Calculated properties

Calculations on interstitial Co in α-Al2O3 in R-3c (charge 0, spin 1/2, about C1 symmetry, nucleus: O with 4 Al at 1.89 to 2.00 Å, 2.37 Å from the atom with the most spin) with r²SCAN on HSE06 geometries (remark: this charge is never the stable one; in a test radical the isotropic part was over 25% off the all-electron value) yield an isotropic ¹⁷O HFCC of -28.9 MHz and an axial component of the ¹⁷O hyperfine tensor, (A∥ − A_iso)/2 of -4.45 MHz.
With PBEsol on HSE06 geometries, we obtain for vanadium (V, which isn't a vacancy) on Hf's site in monoclinic HfO2 in P21/c (charge 0, spin 1/2, about C1 symmetry, nucleus: O with 1 V at 1.88 Å and 2 Hf at 2.10 to 2.17 Å, 1.88 Å from the atom with the most spin) an isotropic ¹⁷O HFCC of 5.14 MHz, an axial component of the ¹⁷O hyperfine tensor, (A∥ − A_iso)/2 of -4.47 MHz, an eQV_zz/h at the ¹⁷O nucleus of -2.33 MHz and a net unpaired spin inside the atomic Voronoi polyhedron of 0.002 electrons.
With PBEsol on HSE06 geometries, we obtain for a complex of a Zn-on-Ga substitution and Li at an interstitial site (Zn_Ga–Liᵢ) in monoclinic gallium sesquioxide (charge +2, spin 1, on the Ga site with 4 O at a mean 1.84 Å, about Cs symmetry, nucleus: O with 1 Li at 1.89 Å and 2 Ga at 1.89 to 2.02 Å, with the most spin, mean of 2 alike) an isotropic ¹⁷O HFCC of -21.0 MHz, an axial component of the ¹⁷O hyperfine tensor, (A∥ − A_iso)/2 of -44.6 MHz, an eQV_zz/h at the ¹⁷O nucleus of -7.42 MHz and a net unpaired spin inside the atomic Voronoi polyhedron of 0.589 electrons.
With PBEsol on HSE06 geometries, we obtain for a complex of a N-on-O substitution and a Ti-on-Zr substitution (NO–TiZr) in monoclinic zirconium(IV) oxide in P2₁/c, monoclinic (charge +2, spin 1/2, on the O site with 3 Zr at a mean 2.09 Å, about C1 symmetry, nucleus: O with 1 N at 1.36 Å, 2 Zr at 2.26 to 2.28 Å and 1 Ti at 2.28 Å, 1.36 Å from the atom with the most spin) an isotropic ¹⁷O HFCC of -4.66 MHz, an axial component of the ¹⁷O hyperfine tensor, (A∥ − A_iso)/2 of -21.7 MHz, an eQV_zz/h at the ¹⁷O nucleus of -10.2 MHz and a net unpaired spin inside the atomic Voronoi polyhedron of 0.132 electrons.
With DD-PBE0 on HSE06 geometries, we obtain for a complex of a Ta-on-Hf substitution and an O vacancy defect (TaHf–VO) in ordered Hf₀.₅Zr₀.₅O₂ in Pc, monoclinic (polar orthorhombic phase, Hf and Zr in alternate (001) planes, charge -2, spin 1/2, on the O site with 1 Hf and 2 Zr at a mean 2.11 Å, about C1 symmetry, nucleus: O with 2 Zr at 2.03 to 2.16 Å and 1 Hf at 2.09 Å, 3.61 Å from the atom with the most spin) an isotropic ¹⁷O HFCC of -6.30 MHz, an axial component of the ¹⁷O hyperfine tensor, (A∥ − A_iso)/2 of -2.35 MHz and a net unpaired spin inside the atomic Voronoi polyhedron of 0.026 electrons.